DFT (r2SCAN) gives Sr7Au5 (C2/m) a B_0 of 30 GPa.

DFT (PBEsol) predicts that Hf3GaO (No. 63) has a B_0 of 167 GPa.

DFT (r2SCAN) predicts that CdGa5O8 (No. 216) has a B_0 of 180 GPa.

DFT (r2SCAN) predicts that CuCd2InSe4 (No. 121) has a B_0 of 56 GPa.

r2SCAN+rVV10 predicts that ThCr2Si2-type BaNi2As2 has a B_0 of 74 GPa.

DFT (r2SCAN) predicts that Zr2Ir (No. 140) has a B_0 of 140 GPa.

DFT (r2SCAN) predicts that Ta2Be (No. 140) has a B_0 of 197 GPa.

DFT (r2SCAN) predicts that Sr5Si2N6 (No. 15) has a B_0 of 90 GPa.

DFT (r2SCAN) gives Li2EuSiS4 (No. 121) a B_0 of 47 GPa.

r2SCAN+rVV10 predicts that ScTiNi2Sn2 (No. 160) has a B_0 of 122 GPa.

r2SCAN+rVV10 gives CaSc2Te4 (No. 10) a B_0 of 40 GPa.

r2SCAN+rVV10 predicts that Ag2In2TeS3 (C2) has a B_0 of 55 GPa.

r2SCAN+D4 predicts that Y4N3 (No. 166) has a B_0 of 116 GPa.

DFT (PBEsol) gives MgCuSn (F-43m) a B_0 of 73 GPa.

DFT (r2SCAN) gives Cs2Mg3SnP4 (No. 72) a B_0 of 27 GPa.

DFT (r2SCAN) gives BaBAsO5 (No. 152) a B_0 of 84 GPa.